Calculated properties

N₅NbTi₄ in I4/m, +3% biaxial strain in the (001) plane by DFT-r2SCAN → density of electronic states g(E) within roughly 0.2 eV on either side of the Fermi level 0.398 states/eV per atom, ΔE vs. the undeformed cell 32.29 meV/atom, mean in-plane stress σ∥ (positive = tensile) 16.49 GPa
CrSbI in P-6m2 by rev-vdW-DF2 → density of electronic states g(E) within roughly 0.2 eV on either side of the Fermi level 0.773 states/eV per atom, spin polarization around the Fermi energy 77.44 %, largest atomic spin magnetic moment 3.696 Bohr magnetons
I₂MoP₂W in P-6m2 by DFT (LDA) → density of electronic states g(E) within roughly 0.2 eV on either side of the Fermi level 0.775 states/eV per atom
Hf3MoN2 in Amm2, +3.6% uniaxial strain along [001] by DFT-r2SCAN → density of electronic states g(E) within roughly 0.2 eV on either side of the Fermi level 0.518 states/eV per atom
FeSe, nanosheet, +2% biaxial strain in its plane by DFT-PBEsol (remark: doubtful) → density of electronic states g(E) within roughly 0.2 eV on either side of the Fermi level 0.636 states/eV per atom, ΔE vs. the undeformed cell 6.999 meV/atom, mean in-plane stress (σxx + σyy)/2 (negative in compression) 1.630 N/m
NiPtS₂ in P-3m1 by PBE+rVV10L → density of electronic states g(E) within roughly 0.2 eV on either side of the Fermi level 0.560 states/eV per atom, average vF 3.400 10⁵ m/s
Ge₃Pd₃TaTi₂ in Amm2 by DFT-r2SCAN → density of electronic states g(E) within roughly 0.2 eV on either side of the Fermi level 0.461 states/eV per atom
BiS₄V in P-6m2 by DFT (LDA) → density of electronic states g(E) within roughly 0.2 eV on either side of the Fermi level 0.750 states/eV per atom, spin polarization around the Fermi energy -27.81 %, largest atomic spin magnetic moment 0.725 Bohr magnetons